DFT results

Task: estimate the DFT (PBEsol) result for ScRu3Al2 in No. 65.
Answer: net moment 0.00 μB/atom

Task: estimate the G₀W₀@r2SCAN result for Sr3Ag2 in No. 148.
Answer: lifetime of electrons at 2 eV by G0W0 3.1 fs, inelastic mean free path of electrons at 2 eV by G0W0 0.6 nm, inelastic mean free path of electrons at 5 eV by G0W0 0.219 nm, lifetime of holes at 2 eV by G0W0 3.2 fs and inelastic mean free path of holes at 2 eV by G0W0 0.9 nm

Task: estimate the HSE06 hybrid DFT result for Ba3Cr2S6 in No. 167 (temperature: 300).
Answer: share of the heat-carrying phonons' scattering that is by four-phonon collisions at 300 K by the Boltzmann equation in HSE06 5.3 % and free path beyond which half of the heat is carried at 300 K by the Boltzmann equation in HSE06 21.4 nm

Task: estimate the r2SCAN meta-GGA result for PbFCl-type BaBrF.
Answer: lattice thermal conductivity along a at 300 K by the Boltzmann equation in r2SCAN 2.65 W/(m K), lattice thermal conductivity along b at 300 K by the Boltzmann equation in r2SCAN 2.65 W/(m K), lattice thermal conductivity along c at 300 K by the Boltzmann equation in r2SCAN 1.73 W/(m K), free path beyond which half of the heat is carried at 300 K by the Boltzmann equation in r2SCAN 11.3 nm, mean lattice thermal conductivity with one isotope of each element at 300 K by the Boltzmann equation in r2SCAN 2.36 W/(m K) and share of the heat-carrying phonons' scattering that is by four-phonon collisions at 300 K by the Boltzmann equation in r2SCAN 14.9 %

Q: What does DD-r2SCANH with spin-orbit coupling give for MgAs2 in No. 98?
A: The calculated band gap is 1.62 eV.

Task: estimate the r2SCAN+rVV10 result for BiTeS3 in No. 11.
Answer: density 5.13 g/cm³, energy above competing phases 167 meV/atom, cohesive energy 2.92 eV/atom and states at Fermi level 0.26 per eV per atom

Q: What does DFT (PBEsol) give for a (100)-oriented surface of Ta4N5 in No. 87?
A: The work function is 3.83 eV.

Q: What does r2SCAN, Reuss's bound at 300 K give for Zr6Fe16Si7 in No. 139?
A: The Reuss bulk modulus at 300 K by r2SCAN is 138.8 GPa.

Task: estimate the self-consistent phonons (a learned potential corrected by r2SCAN, on DFT's structure as the potential relaxed it when warm) result for Ca3In2O6 in No. 26.
Answer: vibrational free energy at 300 K by SCPH in a potential corrected to r2SCAN 27.5 meV per atom, volume at 300 K by SCPH in a potential corrected to r2SCAN 13.41 Å³ per atom and anharmonicity σ at 300 K by SCPH in a potential corrected to r2SCAN 0.226

Task: estimate the r2SCAN+rVV10 result for the (11-20) surface of AcGaN in R-3m.
Answer: work function 3.00 eV

Task: estimate the r2SCAN+rVV10 result for a (10-17)-oriented surface of In3Se2 in No. 166 (remark: perhaps lowered by a distortion).
Answer: surface energy 0.21 J/m2

Task: estimate the HSE06 with independent particles, at long wavelengths result for SrLaFeO4 in No. 107.
Answer: long-wave birefringence by independent particles on HSE06's bands 0.001 and long-wave refractive index by independent particles on HSE06's bands 2.05

Task: estimate the r2SCAN meta-GGA result for ordered ZnTe0.5S0.5 in No. 122 (temperature: 300).
Answer: lattice thermal conductivity along c at 300 K by the Boltzmann equation in r2SCAN 14.60 W/(m K)

Task: estimate the G₀W₀@r2SCAN (with r2SCAN's spin-orbit coupling added) result for AgZnGaTe3 in No. 8.
Answer: calculated least direct gap by G0W0 with spin-orbit coupling 1.00 eV and calculated excess of the least direct gap over the band gap by G0W0 with spin-orbit coupling 0.00 eV

Task: estimate the r2SCAN with the coupling to phonons result for orthorhombic Mo2NiB2.
Answer: Sommerfeld coefficient γ in r2SCAN, with any correction for spin-orbit coupling 4.76 mJ/(mol K²)

Q: What does r2SCAN meta-GGA give for the (10-1) surface of UZr5C6 in C2/m?
A: The work function is 3.27 eV.

Q: What does r2SCAN+rVV10, with independent particles give for Co3PtTe8 in No. 12?
A: The film's extinction coefficient k at 365 nm is 2.45 and the film's refractive index n at 365 nm is 2.17.

Task: estimate the r2SCAN meta-GGA result for a (11-1)-oriented surface of Bi4MgO9 in No. 13.
Answer: ionization energy 6.53 eV

Task: estimate the r2SCAN meta-GGA result for Li2ZnGeSe4 in No. 82.
Answer: shear modulus 18 GPa and Young's modulus 46.7 GPa

Task: estimate the r2SCAN+rVV10 result for Al2Sn2O7 in C2/c.
Answer: shear modulus 48 GPa and Young's modulus 126 GPa

Task: estimate the r2SCAN+rVV10 with the gap of HSE06, with independent particles result for ordered CdSe0.75S0.25 in No. 31.
Answer: film's extinction coefficient k at 248 nm 1.29 and film's refractive index n at 248 nm 2.89

Q: What does G0W0 with spin-orbit coupling give for orthorhombic Sr2Si?
A: The calculated band gap is 0.94 eV.

Q: What does r2SCAN with the coupling to phonons give for LiPd3In4 in No. 166?
A: The Sommerfeld coefficient γ in r2SCAN is 8.38 mJ/(mol K²).

Task: estimate the r2SCAN meta-GGA result for Ta4Ir5 in No. 139.
Answer: net moment 0.00 μB/atom